Calculated properties

When Cs2HfBr5I (space group I4mm) (+2% biaxial strain in the (110) plane, other dimensions held) is calculated with sX-LDA, the computed band gap is 3.34 eV.
When PtPdHgIn (space group Pmmm) (at 4 GPa) is calculated with DFT (PBEsol), the computed band gap is 0.00 eV.
When ordered Al0.5Ga0.5N (space group P3m1) (-1.2% uniaxial strain along [0001]) is calculated with DFT (PBEsol), the computed band gap is 2.93 eV.
We ran mTASK on ordered CdSe0.5Te0.5 (space group P4/nmm) and found that its computed band gap is 0.00 eV.